First-principles data

Within rev-vdW-DF2, the dissociation of adsorbed CHCHCHCHCH into adsorbed CHCHCCHCH and H on Rh(100) is found to have a stretched C-H bond length in the TS geometry (bond breaking) of 1.53 Å, a magnitude of the imaginary frequency at the transition state in the rigid-slab approximation of 736 cm^-1, a Q_ads^TS (Bader, net) of -0.54 e and a ZPE correction to the forward barrier of -0.10 eV. the dissociation of adsorbed CH3C(C)OH into adsorbed CH2C(C)OH and H on Ir(100) was studied in rev-vdW-DF2, where its stretched C-H bond length in the TS geometry (bond breaking) equals 1.43 Å, its magnitude of the imaginary frequency at the transition state in the rigid-slab approximation equals 811 cm^-1, its Q_ads^TS (Bader, net) equals -0.27 e and its ZPE correction to the forward barrier equals -0.15 eV.